DFT results

Formula; Symmetry; Case; Functional; Remark; Result; measured
C1 N5 Zr6; C2/m; neutral vacant N site (VN), under nitrogen-rich conditions; r2SCAN meta-GGA; -; formation energy E_f 3.5 eV; -
Sb3 Se6 Te1; P2_1/m; -; r2SCAN+rVV10; -; volume per atom 29 Å^3/atom; -
Mo1 Os1 Ta2; Fm-3m; -; r2SCAN meta-GGA; -; "theoretical density 16.60 g/cm^3; energy relative to competing phases -85 meV per atom; energy of cohesion 7.87 eV atom⁻¹; density of states at the Fermi level 0.25 per eV per atom"; -
TbCd2Sn; P4/mmm; -; r2SCAN+rVV10; -; "G-modulus 43 GPa; modulus of elasticity 106 GPa"; -
Pt2 Rb1 Se3; R-3m; -; r2SCAN+rVV10; -; volume per atom 26 Å^3/atom; -
Al1 Cd1 Cu1 Te3; Cm; -; r2SCAN+rVV10; -; "theoretical density 5.52 g/cm^3; energy relative to competing phases 16 meV per atom; energy of cohesion 3.21 eV atom⁻¹"; -
spinel Lu2MgS4; -; -; r2SCAN meta-GGA; -; optical dielectric constant calculated with r2SCAN 5.03; -
berlinite-type gallium phosphate; -; -; r2SCAN+rVV10; -; E_f -2.3 eV atom⁻¹; formation enthalpy -1413 kJ/mol (trigonal)
Al28 C35 Hf14 O1; R3; spin-paired calculation; r2SCAN meta-GGA; -; "theoretical density 6.75 g/cm^3; energy of cohesion 6.42 eV atom⁻¹; density of states at the Fermi level 0.094 per eV per atom"; -
Ti3MoAl2; P-3m1; (11-20) surface; r2SCAN meta-GGA; -; surface energy per unit area 2.3 J/m^2; -
Pd1 Rh2 Se4; C2/m; -; r2SCAN+rVV10; -; E_f -0.4 eV atom⁻¹; -
Co3 Mn1 Sc1 Zr1; R3m; -; r2SCAN meta-GGA; -; E_f -0.3 eV atom⁻¹; -
Mo1 Ta1 Ti1; C2/m; -; r2SCAN+rVV10; -; "G-modulus 75 GPa; modulus of elasticity 200 GPa"; -
Ga2AlAsSe3; Cm; (001) surface; HSE06, as a correction to r2SCAN+rVV10; from the mean of two faces 0.7 eV apart; "ionization energy (HSE06) 5.92 eV; HSE06 electron affinity of the most stable surface 4.54 eV"; -
SrAg2GeSe4; I222; -; r2SCAN meta-GGA; -; bulk modulus B 40 GPa; -
antiperovskite La3InO; Pm-3m; (111) surface; the study of adsorption in HSE06 (starting from r2SCAN+rVV10's structures); -; adsorption energy E_ads of O at the HSE06 level -3.52 eV; -
Na2ZnO2; P21/c; -; r2SCAN meta-GGA; -; E_f -1.5 eV atom⁻¹; Na2ZnO2 (phase not stated): formation enthalpy -188 kcal/mol, or -1.63 eV/atom (298 K)
B36 Sc8 Ti9 W1; R-3m; -; DFT (PBEsol); -; "theoretical density 4.69 g/cm^3; energy relative to competing phases 2 meV per atom; density of states at the Fermi level 0.21 per eV per atom"; -
In4 Ir1 Mg1; I4/mcm; -; r2SCAN meta-GGA; -; calculated E_gap 0.0 eV; -
In1 Mg2 N4 Sb1; Pmn2_1; -; HSE06 hybrid DFT; -; "calculated Eg^dir 2.29 eV; calculated Eg^SOC 2.29 eV; theoretical density 5.12 g/cm^3; energy relative to competing phases 84 meV per atom"; -
RbAlO2; Pbca; -; r2SCAN meta-GGA; -; "theoretical density 3.89 g/cm^3; energy relative to competing phases -161 meV per atom; energy of cohesion 5.29 eV atom⁻¹"; -
CsInTe; Pnma; -; HSE06 hybrid DFT; -; calculated E_gap 1.5 eV; -
Sc2GeN; P63/mmc; (10-10) surface; r2SCAN+rVV10; -; work function Φ 3.3 eV; -
C16 Nb7 Sc1 Zr8; P-1; -; r2SCAN meta-GGA; -; "G-modulus 195 GPa; modulus of elasticity 469 GPa"; -
C2 N1 Y6; C2/m; -; r2SCAN+rVV10; -; "largest site-resolved magnetic moment 0.04 μ_B; magnetic polarization J 0.06 T; magnitude of the spin polarisation P at the Fermi energy 5 %"; -
Co2 Mg1 Ni2 Y1; Imm2; -; r2SCAN meta-GGA; -; E_f -0.2 eV atom⁻¹; -
Bi2 Mg4 O9; P-3c1; interstitial Fe atom (Fe_i); r2SCAN meta-GGA; -; "V(host + one Fe atom) − V(host) 17.4 Å^3; change in total cell magnetisation on addition of one iron atom 2.06 μ_B"; -
ThSi2-type yttrium disilicide; -; interstitial O atom (O_i); r2SCAN meta-GGA; -; "binding energy of an extra oxygen atom to the host lattice 3.33 eV; V(host + one O atom) − V(host) 8.4 Å^3; change in total cell magnetisation on addition of one oxygen atom 0.00 μ_B"; -
CaMnB2O5; P21/c; -; r2SCAN+U; -; magnetization M 0.0 μB/atom; -
Al1 Tc3 W2; P4/mmm; -; r2SCAN meta-GGA; -; volume per atom 15 Å^3/atom; -
Au1 B26 N27; Cm; -; r2SCAN+rVV10; -; calculated E_gap 0.9 eV; -
Ag2 Hg1 I2; R-3m; -; HSE06 hybrid DFT; -; calculated Eg^dir 2.22 eV; -